With r²SCAN+U, we obtain for AlV2O4 (P4122, no. 91) (remark: not an altermagnet) a maximum spin polarization of the current over all directions of 0.00 %, a maximum altermagnetic splitting ΔE_max of 0.00 eV and a mean altermagnetic band splitting of 0.000 eV.
Calculations on SrLaFeTaO6 (Pc) with r²SCAN+U yield an energy cost of O2 loss of 6.17 eV per molecule and a mass loss as O2 in the first decomposition step of 1.4 %.
Calculations on Nd2Pd2Pb (P4/mbm, no. 127) with r²SCAN (remark: 4f moments left out) yield a magnetization M of 0.00 μ_B/atom.
Calculations on PdIn2Se4 (P21/c, no. 14) with r²SCAN+rVV10 yield a formation enthalpy of -0.58 eV/atom.
With r²SCAN, we obtain for a (10-11)-oriented surface of MnNi2Ga3 (P-3m1, no. 164) (remark: perhaps lowered by a distortion) a surface energy γ of 1.17 J/m².
Calculations on Ba2RuO6 (P-3m1, no. 164) with r²SCAN yield a formation enthalpy of -1.85 eV/atom.
With r²SCAN+rVV10, we obtain for YCu3Sb3 (P63/mmc, no. 194) an average volume per atom of 21.9 Å³ per atom.
Calculations on AuGe2SiAs3 (R3m, no. 160) with r²SCAN+rVV10 yield an average volume per atom of 22.4 Å³ per atom.
Calculations on GeSbTe (P-3m1, no. 164) with vdW-DF3-opt2 yield a magnetization M of 0.00 μ_B/atom.
Calculations on TiTaF7 (Pnnm, no. 58) with r²SCAN+U+rVV10 yield a density of 5.13 g/cm3 and an energy relative to competing phases of 65 meV atom⁻¹.
With r²SCANh, we obtain for Li8CaMg7P8 (F-43m, no. 216) an average volume per atom of 18.5 Å³ per atom.
Calculations on Sc2SnO4 (P21/c, no. 14) with r²SCAN+rVV10 yield an average volume per atom of 14.0 Å³ per atom.
With r²SCAN+rVV10, we obtain for Ni4AlPSe4 (P-3m1, no. 164) a formation enthalpy of -0.54 eV/atom.
With r²SCAN+DMFT at 600 K with a fixed double counting, paramagnetic, we obtain for NiIr5 (Pmmn, no. 59) an energy gap from paramagnetic DMFT of 0.0 eV, a mass enhancement m*/m from DFT+DMFT of 1.10, a DMFT electronic specific heat coefficient per formula unit of 15.8 mJ/(mol K²), a maximum DMFT instantaneous local moment √⟨m_z²⟩ of 1.05 μB and a maximum persistent local moment μ_loc (one Cartesian component, paramagnetic DMFT) of 0.10 μB.
With r²SCAN+U, we obtain for CuOsO3 (I4122, no. 98) (non-spin-polarized) a formation enthalpy of -0.80 eV/atom.
With r²SCAN, we obtain for a (001)-oriented surface of Ta2CN (I41/amd, no. 141) a surface energy γ of 1.52 J/m².
Calculations on LaHfSbO5 (P21/c, no. 14) with the learned potential PET-MAD, at its own relaxed structure and not DFT's yield a MLIP-relaxed volume of 15.16 Å³ per atom, a formation energy ΔEf with structures relaxed and evaluated by a machine-learned interatomic potential of -2.938 eV/atom and a MLIP energy above competing phases (MLIP-relaxed structures) of 158 meV atom⁻¹.
With r²SCAN+U, by a search for non-collinear orders, we obtain for Li8Mn3Ge4O15 (Cm) a net magnetisation with non-collinear spins allowed of 0.00 μB per formula unit.
Calculations on InMo3N5 (Cmcm, no. 63) with r²SCAN yield a formation enthalpy of -0.35 eV/atom.
Calculations on CuV4O10 (C2, no. 5) with r²SCAN yield a formation enthalpy of -2.33 eV/atom.
With r²SCAN, we obtain for Li4MoO5 (P-1) a theoretical band gap of 3.14 eV.
Calculations on Cr2Sn2S5 (Cmcm, no. 63) with r²SCAN+rVV10 yield a density of 4.72 g/cm3, an energy relative to competing phases of 132 meV atom⁻¹, an E_coh per atom of 4.00 eV/atom and a DOS at EF of 0.30 per eV per atom.
With r²SCAN+rVV10, we obtain for ZrSi2S6 (P2/m, no. 10) a magnetization M of 0.00 μ_B/atom.
Calculations on La3NiAlS7 (P63, no. 173) (double counting: following, bands: pbesol, kelvin: 600) with PBEsol+DMFT at 600 K with no U on the anions yield a magnetic-ion contribution to the states at the poorer edge of the DMFT gap (0 if there is no gap or a wide band sets it) of 25 %.
Calculations on Al2Ti3O5 (P1, no. 1) with r²SCAN+U (remark: the magnetic order is undecided) yield a magnetization M of 0.06 μ_B/atom.
With r²SCAN, we obtain for Ra4ThMo2O12 (R-3m, no. 166) a formation enthalpy of -2.94 eV/atom.
Calculations on Ga3S4 (P21/c, no. 14) with r²SCAN+rVV10 yield a density of 3.52 g/cm3, an energy relative to competing phases of 54 meV atom⁻¹ and an E_coh per atom of 3.81 eV/atom.
With HSE, we obtain for ordered Ba1.5Sr0.5HfReO6 (Pn-3m, no. 224) a theoretical band gap of 1.63 eV.
Calculations on NaMn3AlO8 (R-3m, no. 166) with HSE (remark: the magnetic order is undecided) yield a maximum local magnetic moment of 2.64 μB, a magnetic polarization J of 0.66 T and a FM stabilisation energy against the most favourable competing order of 0.0 meV per magnetic atom.
With r²SCAN, we obtain for Bi2SnS5 (C2/m, no. 12) a magnetization M of 0.00 μ_B/atom.
With r²SCAN, we obtain for YMn4Fe8 (Fmm2, no. 42) a maximum local magnetic moment of 3.61 μB, a magnetic polarization J of 1.25 T, an absolute value of the spin polarization at EF of 31 % and a FM stabilisation energy against the most favourable competing order of -84 meV per magnetic atom.
Calculations on Mn8Cu3Ga5 (P4/mmm) with r²SCAN yield a maximum local magnetic moment of 3.60 μB, a magnetic polarization J of 0.00 T, an absolute value of the spin polarization at EF of 0.00 % and a FM stabilisation energy against the most favourable competing order of -50 meV per magnetic atom.